| Crystal | Space group | System | Functional | Result |
|---|---|---|---|---|
| Cs3RbTe2 | P-4m2, #115 | biaxially strained by -0.75% in the (001) plane | DD-RSH-CAM+SOC | calculated min. direct gap 3.490 eV |
| InWN3 | P21/m, #11 | - | MS0 | CBM effective mass 0.88 m₀ |